With HSE06 hybrid DFT, we obtain for AsBa3La3P2Se3 (space group Cm) a calculated density of 5.169 g/cm³, an average nearest-neighbor distance of 3.091 Å, a length of lattice vector a of 7.718 Å, a lattice constant b of 13.37 Å, a lattice parameter c of 7.917 Å and a β (conventional cell) of 109.0 °.

With r2SCAN meta-GGA, we obtain for Ge3Pb3Sn2 (space group Fmm2) a calculated density of 6.854 g/cm³, an average nearest-neighbor distance of 2.651 Å, a length of lattice vector a of 8.986 Å, a lattice constant b of 9.062 Å, a lattice parameter c of 12.82 Å and a mean separation ⟨d⟩ between tin and its 4 closest neighbors of 2.833 Å.

Calculations on Ir5Ni2Pt3 (space group Cm) with DFT (PBEsol) yield a calculated density of 20.14 g/cm³, an average nearest-neighbor distance of 2.608 Å, a length of lattice vector a of 21.67 Å, a lattice constant b of 2.707 Å, a lattice parameter c of 4.688 Å and a β (conventional cell) of 94.01 °.

Calculations on Sc4SeS3Te2 (space group Cm) with r2SCAN+rVV10 yield a calculated density of 4.175 g/cm³, an average nearest-neighbor distance of 2.663 Å, a length of lattice vector a of 19.02 Å, a lattice constant b of 3.850 Å, a lattice parameter c of 6.671 Å and a β (conventional cell) of 96.70 °.

Calculations on GeHf3O8 (space group P2) with r2SCAN meta-GGA yield a calculated density of 9.029 g/cm³, an average nearest-neighbor distance of 1.955 Å, a length of lattice vector a of 4.792 Å, a lattice constant b of 5.558 Å, a lattice parameter c of 5.086 Å and a β (conventional cell) of 91.94 °.

Calculations on ordered Lu2Zr1.5Ti0.5O7 (space group R-3m) with r2SCAN meta-GGA yield a calculated density of 7.528 g/cm³, an average nearest-neighbor distance of 2.081 Å, a length of lattice vector a of 7.292 Å, a lattice parameter c of 17.89 Å, a mean separation ⟨d⟩ between titanium and its 6 closest neighbors of 1.959 Å and a mean separation ⟨d⟩ between zirconium and its 6 closest neighbors of 2.076 Å.

Calculations on ordered Mg2Zr0.5Ti0.5O4 (space group P-1) with r2SCAN meta-GGA yield a calculated density of 3.534 g/cm³, an average nearest-neighbor distance of 1.962 Å, a length of lattice vector a of 5.699 Å, a lattice constant b of 6.005 Å, a lattice parameter c of 6.011 Å and a mean separation ⟨d⟩ between zirconium and its 6 closest neighbors of 2.110 Å.

Calculations on BiO12Ra2Sb3 (space group C2) with r2SCAN meta-GGA yield a calculated density of 6.665 g/cm³, an average nearest-neighbor distance of 2.093 Å, a length of lattice vector a of 13.12 Å, a lattice constant b of 9.388 Å, a lattice parameter c of 5.407 Å and a β (conventional cell) of 114.3 °.

With r2SCAN meta-GGA, we obtain for Al2Ir5Ru3Ta6 (space group I4mm) a calculated density of 16.33 g/cm³, an average nearest-neighbor distance of 2.691 Å, a length of lattice vector a of 4.177 Å, a lattice parameter c of 28.02 Å, a mean separation ⟨d⟩ between ruthenium and its 13 closest neighbors of 2.820 Å and a mean separation ⟨d⟩ between iridium and its 13 closest neighbors of 2.859 Å.

Calculations on ordered Pt2ZnSi0.75Ge0.25 (space group Cm) with r2SCAN meta-GGA yield a calculated density of 12.81 g/cm³, an average nearest-neighbor distance of 2.463 Å, a length of lattice vector a of 10.97 Å, a lattice constant b of 7.237 Å, a lattice parameter c of 8.476 Å and a β (conventional cell) of 130.3 °.

Calculations on Li2InSbSe4 (space group I-4m2) with DFT (PBEsol) yield a calculated density of 5.420 g/cm³, an average nearest-neighbor distance of 2.764 Å, a length of lattice vector a of 5.574 Å, a lattice parameter c of 11.17 Å, a mean separation ⟨d⟩ between indium and its 6 closest neighbors of 2.770 Å and a mean separation ⟨d⟩ between antimony and its 6 closest neighbors of 2.794 Å.

With HSE06 hybrid DFT, we obtain for ordered In0.25Ga0.75As0.375P0.125Sb0.5 (space group Fmm2) a calculated density of 5.382 g/cm³, an average nearest-neighbor distance of 2.549 Å, a length of lattice vector a of 8.457 Å, a lattice constant b of 8.465 Å, a lattice parameter c of 23.98 Å and a mean separation ⟨d⟩ between phosphorus and its 4 closest neighbors of 2.504 Å.